1. Sb(0001) on an orthorhombic perovskite-type LaScO3(100) substrate: r2SCAN+rVV10 interfacial separation 2.59 angstrom